WC gives monoclinic Na2CuAg3Cl6 (space group C2) (under biaxial strain of -2.4% in the (100) plane) a theoretical E_g^dir of 1.077 eV.

vdW-DF-cx predicts that chalcopyrite zinc silicon arsenide (external pressure of 6 GPa) has a theoretical E_g^dir of 1.125 eV. Experiment gives ZnSiAs2 (I-42d) at ambient pressure a smallest direct gap of 2.13 eV (300 K, A transition, electroreflectance).